DFT results

Si-III by CHGNet 0.3.0 (machine-learned potential) => energy relative to the diamond structure 118.6 meV/atom
Sn (R-3) by MACE-MPA-0 (machine-learned potential) (remark: doubtful: this method may have relaxed the cell to another structure than the given one) => energy relative to the diamond structure 30.02 meV/atom
C (R-3) by MS2 (remark: doubtful: it includes the strain energy of another functional's geometry) => energy relative to the diamond structure 823.7 meV/atom